Calculated properties

- Mn₂CoZn [P4mm, #99], P = 5 GPa: HSE12s average DOS within approximately ±0.2 eV of the Fermi level 0.210 states/eV per atom, degree of spin polarisation around E_F 2.78 %, maximum local spin moment 4.566 μB
- V₂MoWO₁₀ [P-4, #81]: GGA-PBEsol (remark: not the ground state; doubtful: it includes the strain energy of another functional's geometry) formation enthalpy -2.2 eV per atom
- Nb₂WTiC₄ [Cm, #8]: r²SCAN+SOC formation enthalpy -0.2 eV per atom
- La₃TaO₇ [C222₁, #20]: GGA-PBEsol static ε_r 47
- Ca₄NBiTe [Cmcm, #63]: r²SCAN+rVV10 mean atomic volume 26 A^3/atom
- TiNiAg [I4mm, #107]: HSE12s lowest q = 0 optical phonon frequency ν_opt (minus sign if imaginary) 154.4 1/cm
- Ni₃PtAl₈ [Pm-3m, #221]: r²SCAN D_calc 5.239 g/cm^3, average nearest-neighbor distance 2.456 angstrom, cell length a 5.709 angstrom, average distance between Pt and its 8 nearest neighbours 2.547 angstrom, average distance between Ni and its 8 nearest neighbours 2.448 angstrom
- SnSi₆C [P3m1, #156], P = 10 GPa: HSE average DOS within approximately ±0.2 eV of the Fermi level 0.114 states/eV per atom
- Na3Ba2CaP2As [Amm2], on the lattice of Na3Ba2CaP2Sb: GGA-PBEsol (remark: doubtful) ε_∞ (isotropic average) 8.988, long-wavelength index of refraction (isotropic average) 2.998
- In2AlAs3 [Cm], on the lattice of In2AlSb3: HSE calculated band gap 0.0 eV
- PbWF₆ [Fm-3m, #225]: GGA-PBEsol (remark: doubtful: the average over energy may be far from the value at the Fermi level itself, and can even change the other way) average DOS within approximately ±0.2 eV of the Fermi level 1.935 states/eV per atom
- Mg₂HgZnS₄ [R3m, #160]: vdW-DF2 mean atomic volume 24 A^3/atom
- ZrVWSi₆ [Fmm2, #42]: GGA-PBEsol lowest q = 0 optical phonon frequency ν_opt (minus sign if imaginary) 123.6 1/cm, EPC constant λ 0.302, electronic mean free path at T = 300 K 8.931 nm
- LiZrNO [Pmmn]: r²SCAN highest phonon frequency at q = 0 for the cell used in the calculation 607.1 1/cm
- Cu₂ZnSiS₂Se₂ [Fmm2, #42], P = 6 GPa: TASK calculated smallest direct gap 2.184 eV
- Sr₂MnO₃ [Immm, #71]: PET-OMat-S (machine-learned potential) mean atomic volume 15 A^3/atom
- In₄GaAs₄Sb [I-4m2, #119]: GGA-PBEsol incompressibility 54 GPa
- V₂Ru₃Ir₃ [P-6m2, #187]: OFR2 average DOS within approximately ±0.2 eV of the Fermi level 1.166 states/eV per atom
- BeMgSn₂As₄ [I-42m, #121]: GGA-PBEsol mean atomic volume 25 A^3/atom
- Zn₄Al [Cmmm, #65]: GGA-PBEsol (remark: without LO-TO splitting) ω_max(Γ) 302 1/cm
- BaSrCl₄ [R-3m, #166]: vdW-DF3-opt1 Hill-averaged shear modulus G_H 13.39 GPa, VRH-averaged elastic modulus E 35.89 GPa, C11 53.54 GPa, C12 27.98 GPa, C13 30.57 GPa, C33 51.82 GPa
- LiNbO3-type MgTiO₃ [R3c, #161]: PBEsol+DMFT largest screened d-shell local moment in the paramagnetic phase 0.000 μB, largest instantaneous d-shell magnetic moment 1.171 μB
- GaSb₃As₄ [P-3m1, #164], cell parameters taken from GaAl₃As₄: GGA-PBEsol average nearest-neighbor distance 2.609 angstrom, mean Sb-site bond distance (CN = 6) 2.682 angstrom
- Ga6P3As2Sb [P-4m2]: GFN1-xTB (tight binding) incompressibility 63 GPa
- SeTe₂ [P1, #1], biaxial ε_∥ = -0.5%, (001) plane: r²SCAN+D3(BJ) calculated smallest direct gap 0.522 eV
- O [Cmcm, #63], P = 3 GPa: DD-r²SCANH calculated smallest direct gap 1.959 eV
- SrCaMgAsSb [Cmc2₁, #36]: r²SCAN formation enthalpy -1.2 eV per atom
- NiAl₂ [P-3m1, #164]: SevenNet-l3i5 (machine-learned potential) mean atomic volume 14 A^3/atom
- NiPTe [P3m1, #156]: r²SCAN+rVV10 mean atomic volume 18 A^3/atom
- Ta2NbMo2Rh [I4/mmm]: PET-MAD-S 1.6 (machine-learned potential) S-wave velocity of the polycrystalline material 2.517 km s⁻¹, Debye temperature from elastic constants 329.8 K
- CSe₂ [Cmce, #64], P = 4.5 GPa: PET-OMAD-S+D3(BJ) (machine-learned potential) (remark: doubtful: it relaxed to a cell whose proportions differ from the given one's by over 8%; without LO-TO splitting) ω_max(Γ) 1259 1/cm
- In₃AlS₆ [Cm, #8], P = 2 GPa: rVV10 lowest q = 0 optical phonon frequency ν_opt (minus sign if imaginary) -40.97 1/cm